Calculated properties

Crystal & Space group & System & Method & Mean r2SCAN linear-response U [eV] & Average metal–ligand intersite Hubbard V from linear response (r2SCAN) [eV] \\
\hline
MnMgTe2 & P-4m2 & element: Mn & r2SCAN+U+V & 4.88 & 0.05 \\